Calculated properties

CaAl2Ge2 (P-3m1) by r²SCAN -> bulk modulus B_0 64 GPa
Ag2BeGeSe4 (I-4) by HSE -> valence band complexity factor N_v*K* from HSE06 1.2, HSE06 hole effective mass along the lightest direction 0.43 m₀, maximum effective mass of holes over all directions with the HSE06 hybrid functional 0.73 m₀, minimum vertical separation between the two highest valence bands near the VBM (HSE06) 0.20 eV, assured hole complexity factor calculated with the HSE06 hybrid functional 1.2, assured HSE06 hole DOS effective mass 0.67 m₀
Ti8Al4CN3 (P-3m1), neutral vacancy on the N sublattice (V_N), N-rich by r²SCAN -> defect formation enthalpy ΔH_f 5.08 eV
Ag2GaBSe4 (I-4) by r²SCAN -> net spin moment 0.00 μB per atom
Pd4H (Pm-3m) by r²SCAN (remark: with most of the surface rearranged) -> {001} Wulff area fraction 5.5 %
yttrium vanadate (I41/amd) by a learned potential, on slabs that it relaxed and DFT didn't -> area-weighted surface energy of the Wulff shape (MLIP-relaxed slabs, no DFT relaxation) 0.90 J/m2, Wulff area fraction of the main facet family from slabs relaxed with a machine-learning potential but not with DFT 62 %, flatness of the equilibrium crystal shape from slabs relaxed with a machine-learning potential rather than DFT 1, elongation of the equilibrium crystal shape from slabs relaxed with a machine-learned potential rather than DFT 1.7, sphericity of the equilibrium crystal shape from slabs relaxed with a machine-learning potential rather than DFT 0.847
Cs4ZrTe4 (C2/c) by r²SCAN -> bulk modulus B_0 12 GPa
Y2MnSbO7 (Imma) by r²SCAN -> ρ_calc 5.80 g cm⁻³, formation energy with respect to competing phases 23 meV per atom, cohesive energy 5.89 eV per atom
SbO(PO4) (C2/c), (11-2) surface by r²SCAN+rVV10 -> ionisation energy I at the semilocal level 8.36 eV, CBM depth below vacuum (semi-local functional) 4.62 eV
(101) ZrNiGe2 surface (P4/nmm), non-spin-polarized by GGA-PBEsol -> E_surf 1.71 J/m2
Mo2C (P-31m) by r²SCAN -> equilibrium crystal shape (ECS) elongation 1.03, flatness of the equilibrium crystal shape 1, fraction of the Wulff shape covered by the predominant {hkl} family 44 %, weighted surface energy of the Wulff shape 2.70 J/m2, formation energy E_f of 5 nm NPs 0.154 eV per atom, sphericity of the Wulff shape 0.94
(0001) MnFe4Ga surface (P3m1) by r²SCAN -> E_surf 2.07 J/m2
CaLu2O4 (Pnma), interstitial Br by r²SCAN -> change in total magnetic moment of the cell on adding one Br atom 1 Bohr magnetons
(11-1) KRe2O4F7 surface (P2/c) by r²SCAN+rVV10 -> E_surf 0.20 J/m2
(001) MgHg4Te5 surface (I-4m2) by r²SCAN+rVV10 -> CBM depth below vacuum (semi-local functional) 4.69 eV, ionisation energy I at the semilocal level 4.89 eV
Y2AsO (Pmmn) by r²SCAN+rVV10 (remark: metallic, and in good metals electrons carry most of the heat) -> average sound velocity v_m 3.41 km/s, maximum speed of sound in any direction 6.29 km/s, min. single-crystal sound speed (all directions) 2.62 km/s, longitudinal acoustic impedance of the polycrystalline aggregate 29.6 MRayl, minimum lattice thermal conductivity at 300 K (Cahill model) 0.78 W/(m·K)